{"formula": "trigonal calcium cadmium oxide (Ca2CdO3)", "sg": "P-3m1, No. 164", "case": "on the lattice of Ca2MgO3", "xc": "DD-RSH-CAM", "calculated min. direct gap [eV]": 6.209}
{"formula": "tetragonal NiIn2 intermetallic", "sg": "P4/mmm, No. 123", "xc": "BEEF-vdW", "lowest ω_opt(Γ) (< 0 if imaginary) [1/cm]": 64.98}
{"formula": "monoclinic ordered GeTeS0.5Se0.5", "sg": "Cm, No. 8", "xc": "r²SCAN+D3(BJ)", "atomic volume [Å^3/atom]": 32.2}
{"formula": "orthorhombic AgPdIn2Bi2 intermetallic", "sg": "F222, No. 22", "xc": "HSE", "E_form [eV atom⁻¹]": -0.16}
{"formula": "trigonal W3HfSe7Te", "sg": "P3m1, No. 156", "xc": "vdW-DF-cx", "atomic volume [Å^3/atom]": 21.6}
{"formula": "InGaSSe", "sg": "P63mc", "case": "+1.5% shear strain between [1-100] and [0001]", "xc": "HSE06+D3", "calculated min. direct gap [eV]": 1.655, "energy difference ΔE with respect to the unstrained lattice [meV atom⁻¹]": -0.420, "shear stress τ [GPa]": 0.072}
{"formula": "orthorhombic ZrRhPtAu intermetallic", "sg": "Pmmm, No. 47", "xc": "r²SCAN+SOC", "density of states within about 0.2 eV of the Fermi energy [states/eV per atom]": 0.104}
{"formula": "tetragonal PtCaSiGe2", "sg": "I4mm, No. 107", "case": "-1.2% biaxial strain in the (110) plane", "xc": "r²SCAN", "density of states within about 0.2 eV of the Fermi energy [states/eV per atom]": 0.306, "energy difference ΔE with respect to the unstrained lattice [meV atom⁻¹]": 2.289, "⟨σ_∥⟩ (tension positive) [GPa]": -1.632}
{"formula": "cubic TiNb intermetallic", "sg": "Fd-3m, No. 227", "xc": "TM", "density of states within about 0.2 eV of the Fermi energy [states/eV per atom]": 1.966, "mean Fermi speed [10⁵ m/s]": 3.222}
{"formula": "trigonal Ga3In3As4Sb2", "sg": "P3m1, No. 156", "xc": "PET-MAD-S 1.6 (machine-learned potential)", "E_form [eV atom⁻¹]": -0.31}
{"formula": "tetragonal titanium nickel boride (TiNi2B2)", "sg": "I4/mmm, No. 139", "xc": "HSE", "remark": "doubtful: it includes the strain energy of another functional's geometry", "E_form [eV atom⁻¹]": -0.56}
{"formula": "Sc2MnRu2Sn", "sg": "C2/m", "xc": "HSE", "calculated energy band gap [eV]": 0.00}
{"formula": "hexagonal Nb3CoAl3Ga2 intermetallic", "sg": "P-62m, No. 189", "xc": "MACE-MPA-0 (machine-learned potential)", "atomic volume [Å^3/atom]": 15.2}
{"formula": "triclinic cadmium magnesium zinc oxide (Cd2MgZn3O6)", "sg": "P1, No. 1", "xc": "r²SCAN", "ρ [g cm⁻³]": 5.715, "avg. NN distance r_NN [Å]": 2.002, "unit-cell edge length a [Å]": 5.705, "lattice parameter b [Å]": 5.758, "lattice parameter c [Å]": 5.807, "⟨d⟩ from the O site to its 4 NNs [Å]": 2.048}
{"formula": "trigonal RbGeSbI6", "sg": "P312, No. 149", "xc": "GGA-PBEsol", "m_h* (harmonic average over directions) [m_e]": 3.796, "VRH shear modulus G [GPa]": 3.29, "Young's modulus (Voigt–Reuss–Hill average) [GPa]": 8.77, "elastic tensor component C11 [GPa]": 20.10, "elastic tensor component C12 [GPa]": 11.14}
{"formula": "orthorhombic CdAu2SiS4", "sg": "Pmn21, No. 31", "xc": "r²SCAN", "atomic volume [Å^3/atom]": 22.7}
{"formula": "monoclinic GaYSi2O7", "sg": "C2, No. 5", "xc": "r²SCAN", "K_0 [GPa]": 162}
{"formula": "trigonal ordered In0.5Al0.5P", "sg": "P3m1, No. 156", "xc": "GFN1-xTB (tight binding)", "atomic volume [Å^3/atom]": 23.8}
{"formula": "Mg3Zn2O5", "sg": "C2/m", "case": "+0.75% biaxial strain in the (010) plane", "xc": "r²SCAN", "energy difference ΔE with respect to the unstrained lattice [meV atom⁻¹]": 1.232, "⟨σ_∥⟩ (tension positive) [GPa]": 2.757}
{"formula": "cubic Mn2CoSn intermetallic", "sg": "F-43m, No. 216", "case": "-2.4% uniaxial strain along [111]", "xc": "PBEsol+DMFT", "largest long-lived d-shell local moment in the paramagnetic state [μB]": 3.526, "instantaneous d-shell moment (maximum over sites) [μB]": 3.682}
{"formula": "tetragonal ordered AlP0.25As0.5Sb0.25", "sg": "P-4m2, No. 115", "case": "on the lattice of Ga4PAs2Sb", "xc": "GGA-PBEsol", "remark": "without LO-TO splitting", "ω_max(Γ) [1/cm]": 413}
{"formula": "orthorhombic ordered FrCs0.5Rb0.5PtH2", "sg": "Amm2, No. 38", "xc": "HISS", "K_0 [GPa]": 14}
{"formula": "hexagonal TaNi2 intermetallic", "sg": "P6/mmm, No. 191", "xc": "AM05", "density of states within about 0.2 eV of the Fermi energy [states/eV per atom]": 1.287, "mean Fermi speed [10⁵ m/s]": 3.310}
{"formula": "rhombohedral ordered CdS0.2Se0.6Te0.2", "sg": "R3m, No. 160", "xc": "r²SCAN", "E_form [eV atom⁻¹]": -0.72}